Ta₂W₂Co₂PbSn(001) surface (Pmma) was studied in DFT (r2SCAN), where its work function equals 4.15 eV. Li₂NbO₃(103) surface (Immm) was studied in DFT (r2SCAN), where its work function equals 2.77 eV. The (310) surface of Ti4VC4N (I4/m) was studied in DFT (r2SCAN), where its work function equals 4.00 eV. CsY₂Si₂Te₂(01-11) surface (P-3m1) was studied in DFT (r2SCAN), where its work function equals 4.12 eV. HfIrZn(130) surface (Cmcm) was studied in DFT (r2SCAN), where its work function equals 4.04 eV. Within DFT (r2SCAN), CaLa₄O₆(021) surface (C2/m) is found to have a work function of 2.71 eV. The (010) surface of TaW2Co2NiB3 (P21/c) (no spin) was studied in DFT (LDA), where its work function equals 4.95 eV. NiCuBi₂(10-10) surface (P-3m1) (no spin) was studied in DFT (r2SCAN), where its work function equals 4.22 eV.